Calculated properties

[r2SCAN on HSE06 geometries] 4H-carborundum (P6_3mc), F interstitial paired with a F substitutional on C, 4H polytype, charge +1, spin 1/2, on the quasi-cubic site of C, about C1 symmetry, nucleus: F with 2 Si at 1.76 to 1.82 Å, part of the defect, 1.82 Å from the atom with the most spin (remark: probably depends on the cell's size; in a test radical the isotropic part was over 25% off the all-electron value): isotropic ¹⁹F hyperfine coupling constant = 739 MHz, ¹⁹F dipolar hyperfine coupling T (A∥ = A_iso + 2T) = 6.68 MHz
[HSE06] zinc-blende BP (F-43m), Y on B's site: d_min(Y–P), q = +2 = 2.42 angstrom, Y displacement from the ideal lattice site, charge state +2 = 0.85 angstrom, d_min(Y–P), q = +1 = 2.43 angstrom, Y displacement from the ideal lattice site, charge state +1 = 0.83 angstrom, d_min(Y–P), q = 0 = 2.45 angstrom, Y displacement from the ideal lattice site, charge state 0 = 0.84 angstrom
[r2SCAN+rVV10] amorphous-phase Al3O3N, one He atom, at rest in the deepest energy well of a single cell, centered 2.54 Å from the closest atom of the undisturbed matrix, with a closest contact of 2.57 Å between He and O (remark: a learned potential made the glass): net Bader charge of the helium atom = -0.02 e, greatest distance moved by any atom of the glass = 0.05 angstrom, glass-network distortion energy ΔE_dist = 0.01 eV
[RPBE on r2SCAN+rVV10 geometries] wurtzite ZnO(0001) thin-film capacitor with its top and bottom Ir(111) electrodes shorted together, 8 cation layers thick, fcc Ir strained to match the film, abrupt interfaces, single domain (remark: the same calculation in HSE06 missed its lab check; carriers spilled into the film in r2SCAN+rVV10, so barriers and fields reflect a pinned band edge, not the interface): electron barrier height for polarization directed away from the interface = -0.56 eV, electron Schottky barrier height with polarization pointing toward the interface = 0.30 eV, Φp (P pointing away from the interface) = 1.47 eV, hole barrier Φh at the interface with positive bound polarization charge = 0.61 eV